Calculated properties

When orthorhombic C2H2ClN3 (Pca2_1, no. 29) is calculated with r²SCAN+rVV10, the shear modulus G is 9.2 GPa, the modulus of elasticity in tension is 23.4 GPa, the Poisson ratio is 0.27, the density ρ is 1.84 g/cm3, the bulk modulus −V(∂P/∂V) is 14.0 GPa and the universal elastic anisotropy index is 4.4.
When tetragonal K2BaPa2O7 (I4/mmm, no. 139) is calculated with r2SCAN, the average volume per atom is 18.1 Å^3/atom.
When the 119Sn Mössbauer spectrum of tetragonal BaSn2Te4 (I422, no. 97) is calculated with r²SCAN+rVV10, the isomer shift at Sn nuclei (CaSnO3 or SnO2 standard) is 2.90 mm/s, the quadrupole splitting (QS) at the Sn site is 0.26 mm/s, the principal component of the electric field gradient at the tin site is -3.10 ×10²¹ V/m² and the Sn quadrupolar asymmetry parameter ηQ is 0.33.
When Nb2C (Pnma) is calculated with r2SCAN, the shear modulus G is 127 GPa, the modulus of elasticity in tension is 323 GPa, the Poisson ratio is 0.27, the density ρ is 7.78 g/cm3, the bulk modulus −V(∂P/∂V) is 238 GPa and the universal elastic anisotropy index is 0.29. When Nb2C (L'3 type, P63/mmc) is measured, the density is 7.83 g/cm³.